Calculated properties

glassy InGaZnO4, In atom (with a share of the trapped electrons; neighbours O at 2.17, 2.18, 2.22 and 2.25 Å; nearest metal In at 2.94 Å; 3.19 Å from the defect) at interstitial H (charge -1; as a hydroxyl; nearest metals Zn at 2.2 Å, Ga at 2.2 Å, Ga at 2.6 Å, Zn at 2.8 Å and In at 3.1 Å)
functional: r2SCAN meta-GGA
remark: not checked against measurements; a learned potential made the glass; metals trap two of the electrons, and in HSE06 such forms are almost never as stable as charge +1; includes a lasting rearrangement of the glass; without the cell's charged background, about 0.2 eV higher per unit of positive charge; with the core hole its sign may differ
initial-state In 1s binding-energy shift (relative to its element's mean in the defect-free film): 0.45 eV
initial-state In 1s binding-energy shift (relative to the same atom without the defect): 0.49 eV